DFT results

Crystal	System	Theory	Remark	Result
O vacancy with added N near the amorphous SiO$_{2}$/amorphous InGaZnO$_{4}$ interface	in the amorphous InGaZnO$_{4}$, 1.3 Å away from interface 1	HSE	one site in one model; a metastable level; the glass itself may hold the carrier; the passivant doesn't stay bonded at the defect; includes a wider rearrangement of the stack; an unsure charge correction; this method missed its lab check	transition level above valence band of amorphous InGaZnO4 (+5/+4) 2.00 eV
Al-site Zn near the a-Al$_{2}$O$_{3}$/a-InGaZnO$_{4}$ interface	0.4 Å from interface 2 in a-Al$_{2}$O$_{3}$, coordinated by 4 O	HSE	one site in one model; a metastable level; involves a charge at which the stack's own anions bond to each other; not converged with the cell's size; this method missed its lab check	transition level above valence band of amorphous InGaZnO4 (+1/0) 1.27 eV; transition level below conduction band of amorphous InGaZnO4 (+1/0) 1.36 eV; transition level above valence band of amorphous Al2O3 (+1/0) 1.12 eV; transition level below conduction band of amorphous Al2O3 (+1/0) 4.32 eV